Computed values

Within TASK on r2SCAN geometries, N-site-doped AlN (P63mc, [Bi]/([Bi]+[N]) = 2.78%, N_Bi = 1.3×10²¹ cm⁻³) (periodic array of neutral dopants, at the undoped r2SCAN lattice, no spin-orbit coupling) (remark: not checked against measurements) is found to have a theoretical first moment of the Bi p gap-state energy referenced to the VBM of 2.06 eV, a theoretical lower edge of the Bi p gap level relative to the VBM of 1.81 eV, a theoretical top of the Bi p level in the gap, above the valence band edge of 2.46 eV, a fractional occupation of the Bi p impurity level within the gap of 100 % and a Bi character of the Bi p-like in-gap state of 46 %.